Computed values

[DFT (r2SCAN)] ScGaO3 (C2/c): oxygen 2p occupation number per atom = 5.0, O 2p-band center vs. VBM (occupied states) = -2.22 eV
[DFT (r2SCAN)] IrThBC (#129): shortest B–C bond length = 1.59 Å, shortest Ir–B bond length = 2.23 Å, shortest Th–C bond length = 2.48 Å